First-principles data

Crystal, Space group, Case, Theory, Remark, Result
Ba4Zn2Al, R-3m, -, HSE06, -, volume per atom 40.4 Å³ per atom
monoclinic Co3Au3Ag2, Pm, -, PBEsol, -, net spin moment 0.00 Bohr magnetons per atom
monoclinic CdAlInS2Te2, C2, -, PBEsol, -, E_form -0.56 eV atom⁻¹
cubic CdYCu4, F-43m, -, PET-MAD-S 1.6 (machine-learned potential), -, E_form -0.26 eV atom⁻¹
tetragonal CaAuGa6, P4/mmm, P = 15 GPa, vdW-DF, -, calculated energy gap 0.00 eV
monoclinic LiTaI6, C2/m, -, r2SCAN+D3(BJ), doubtful, electron effective mass m* 0.95 mₑ
trigonal ScYAl2O6, P-3m1, -, PBEsol, -, electron effective mass m* 0.42 mₑ
tetragonal CaNi2AlAs, I-4m2, -, MACE-MPA-0 (machine-learned potential), -, arithmetic mean of the Voigt and Reuss shear moduli 32.97 GPa; Young's modulus (Voigt–Reuss–Hill average) 86.75 GPa; elastic stiffness coefficient c11 115.2 GPa; elastic stiffness coefficient c12 38.08 GPa; elastic stiffness coefficient c13 70.53 GPa; elastic stiffness coefficient c33 136.4 GPa